First-principles data

| Compound | Symmetry | Case | Theory | Remark | ΔE_f [eV atom⁻¹] | observed |
|---|---|---|---|---|---|---|
| monoclinic Al2Ga6PAs7 | Cm, no. 8 | - | PBE | - | -0.39 | - |
| tetragonal Mn4Fe8Co3Ni | I4mm, no. 107 | - | r2SCAN | - | -0.06 | - |
| monoclinic NbOI2 (niobium oxydiiodide) | C2, no. 5 | 2D sheet, 1-layer-thick film | r2SCAN+D3(BJ) | - | -1.57 | - |
| CaCu5-type SrCu5 | P6/mmm, no. 191 | - | PBE | doubtful: it includes the strain energy of another functional's geometry | -0.05 | - |
| L12 Fe3Pt | Pm-3m, no. 221 | - | r2SCAN | doubtful: it includes the strain energy of another functional's geometry | -0.16 | - |
| Ge5SnSiC5 | Pm | - | PBE+D3(BJ) | doubtful: it includes the strain energy of another functional's geometry | 0.66 | - |
| monoclinic ZnCd4SSe2Te2 | Cm, no. 8 | - | PBE | - | -0.55 | - |
| Ti4Fe8Sn3C | Pm-3m | - | r2SCAN | - | 0.21 | - |
| cubic AgI (silver monoiodide) | Fm-3m, no. 225 | - | LDA | doubtful: it includes the strain energy of another functional's geometry | -0.44 | AgI (phase not stated): formation enthalpy = -61.84 kJ/mol, or -0.3205 eV/atom (298 K) |
| orthorhombic Ti3Co2NiSi3 | Amm2, no. 38 | - | LDA | - | -0.89 | - |
| tetragonal NbH (niobium monohydride) | I4/mmm, no. 139 | - | PET-MAD-S 1.6 (machine-learned potential) | - | -0.13 | - |
| AuCu3-type YIn3 | Pm-3m | - | r2SCAN+rVV10 | doubtful: it includes the strain energy of another functional's geometry | -0.56 | - |